Simulation summary

crystal, space group, case, theory, remark, result
H-covered diamond(001)-2×1, -, "neutral P atom on C's site, 1.01 nm² cell", r2SCAN+rVV10, a carrier lies partly on the slab's underside; includes a rearrangement of the surface, "avg. P-host bond length (top atomic layer) 1.88 Å; mean length of the P atom's bonds to the host (in the top atomic layer, without that site's H) 1.86 Å"
amorphous Ga-Zn-O with Ga:Zn = 1:5, -, "Zn atom (bonded to 5 O at 1.95 to 2.30 Å), melt-quench model no. 2, without defects", HSE06 on r2SCAN geometries, such values missed their lab check; a learned potential made the glass, zinc-67 quadrupolar coupling C_Q 17.1 MHz
gaseous WCp2H2, -, name: bis(cyclopentadienyl)dihydridotungsten, PBE0-D3(BJ)//ωB97X-D3(BJ), not checked against measurements, IE_v 6.19 eV; AIE 6.05 eV
*SiBr₃CH₃ → *SiBr₃ + *CH₃ on the Si-terminated (112) facet of tetragonal-phase MoSi₂, -, -, rev-vdW-DF2, -, stretched C-Si bond length in the TS geometry (bond breaking) 2.35 Å; magnitude of the imaginary frequency at the transition state in the rigid-slab approximation 505 cm-1; net adsorbate charge at the transition state from Bader analysis -0.37 e; zero-point energy correction to the forward activation energy -0.06 eV
T-phase (P4mm) KNbO₃ (001) layer between two grounded V (001) contacts, -, "17 cation layers, NbO₂-terminated, bcc V strained to match the film, abrupt interfaces, single domain", spin-polarized r2SCAN+rVV10 on geometries relaxed without spin, "the same calculation in HSE06 missed its lab check; the electrode is strained by up to 5.8%; sensitive to spin; carriers spilled into the film in r2SCAN+rVV10, so barriers and fields reflect a pinned band edge, not the interface", Schottky barrier for electrons Φ_Bn (P away from the contact) 0.37 eV; electron Schottky barrier height with polarization pointing toward the interface -0.26 eV; p-type SBH (polarization away from the interface) 1.61 eV; E_F − E_V at the interface that the polarisation points towards 2.24 eV
the gas-phase dissociative ionization e⁻ + Ta(NtBu)Cl → TaCl⁺ + NtBu + 2 e⁻, -, -, PBE0-D3(BJ)//ωB97X-D3(BJ), not checked against measurements, thermochemical threshold at 0 K 13.24 eV
insertion channel of the gas-phase SiF₂ + SiCl₄ reaction leading to SiCl₃SiClF₂, -, -, PBE0-D3(BJ)//ωB97X-D3(BJ), the same calculation in ωB97M-V missed its lab check on activation energies, 298 K activation enthalpy for the singlet channel measured from the separated-reactant asymptote 50.2 kJ/mol
amorphous In-Zn-O with In:Zn = 1:1, -, "O atom (bonded to 2 In and 2 Zn; 3.42 Å from the defect) at an O vacancy holding one H (charge +1; as H on metal; the missing O was bonded to 2 In and 1 Zn; nearest metals Zn at 1.9 Å, In at 1.9 Å, In at 2.1 Å, Zn at 3.4 Å and Zn at 3.5 Å)", r2SCAN, "not checked against measurements; a learned potential made the glass; without the cell's charged background, about 0.2 eV higher per unit of positive charge; with the core hole its sign may differ", O 1s BE shift (initial state only) vs. mean O BE of the defect-free film 0.31 eV; initial-state O 1s core-level binding energy shift relative to the same atom in the defect-free structure 0.25 eV
"Y,Ta-codoped polar orthorhombic Hf₀.₅Zr₀.₅O₂ (Pca2₁) with 6.25% Y and 6.25% Ta on the cation sites", -, "fully relaxed at zero stress, one Hf₁₄Zr₁₄Y₂Ta₂O₆₄ special quasirandom structure, uniform switching path that exchanges the polar and spacer layers", r2SCAN+rVV10, not checked against measurements, "energy of the polarization-reversed state with respect to the starting state, for a fixed dopant arrangement -2.4 meV per formula unit; half the switched polarization along c 53.3 μC cm⁻²"
gaseous Nb(SH)4⁺, -, "singlet, cation of: tetrakis(sulfanyl)niobium", ωB97X-D3(BJ), -, ZPE 1.006 eV
amorphous In-Ga-Zn-O (In:Ga:Zn = 1:2:1), -, "Zn atom (neighbours O at 1.92, 2.04 and 2.05 Å; H at 1.61 Å; nearest metal Ga at 3.00 Å; 1.61 Å from the defect) at interstitial H (charge -1; as H on metal; nearest metals Zn at 1.6 Å, In at 2.2 Å, Ga at 2.2 Å, Ga at 3.3 Å and Zn at 3.6 Å)", LAK on r2SCAN geometries, such values missed their lab check; a learned potential made the glass; usually not the lowest form at this charge; includes a lasting rearrangement of the glass, zinc-67 quadrupolar coupling C_Q -27.1 MHz; quadrupole asymmetry parameter η 0.39
amorphous Al2O3 with 7.2 OH per nm², -, "reaction O-[C4H12NSi]* + Mo(NtBu)2(NMe2)2 → O-Mo(NtBu)2(NMe2)* + [C4H12NSi]NMe2 (Mo(NtBu)2(NMe2)2 = bis(tert-butylimido)bis(dimethylamido)molybdenum) at a full inhibitor layer of bis(dimethylamino)dimethylsilane (bound by SiMe2(NMe2)2 + H* → SiC4H12N* + C2H7N; 1.8 per nm²), less one molecule per cell,, 1.11 nm² cell", r2SCAN+rVV10, not checked against measurements; one patch of a glass that a learned potential made; other bonds change too; the slab has a lower form, energy change of reaction from isolated reactants to adsorbed products 0.03 eV; net reaction energy with reactants and products at infinite separation 0.29 eV
cyclo[CH2CH2CH2CH2CH] adsorbed on Mo/N-terminated β-Mo2N(001), -, -, RPBE//rev-vdW-DF2, the same calculation in rev-vdW-DF2 missed its lab check, formation energy referenced to gas-phase CH₄ and H₂ 4.92 eV
zinc blende Si₀.₅Ge₀.₅, No. 216, "Fe substitutional on Si, ordered alloy, total magnetic moment 4 μB for q = 0 and 5 μB for q = -1", HSE06, the spin is unsure, (-1/0) thermodynamic transition level above the valence band edge 0.19 eV; (-1/0) thermodynamic transition level below the conduction band edge 0.90 eV
dititanium nitride (Ti₂N), No. 136, Mn interstitial migration, optB86b-vdW on r2SCAN geometries, not checked against measurements, "migration energy along [001] 0.25 eV; solution energy at the highest saddle point, relative to bulk Mn 3.73 eV"
quartz (silicon dioxide), No. 154, "O vacancy, charge -1, spin 1/2, about C1 symmetry, nucleus: O with 2 Si at 1.60 to 1.62 Å, 3.74 Å from the atom with the most spin", r2SCAN on HSE06 geometries, "a lower, rearranged state exists; in a test radical the isotropic part was over 25% off the all-electron value", isotropic hyperfine parameter a for ¹⁷O -10.6 MHz; A_dip(¹⁷O) (A∥ = A_iso + 2A_dip) -0.88 MHz